LiLa2WO6 [P21/c] / r²SCAN+U / average spin moment per W atom including induced moments: 1 Bohr magnetons
NiAlAtO6 [P42nm] / r²SCAN+U / average spin moment per Ni atom including induced moments: 2 Bohr magnetons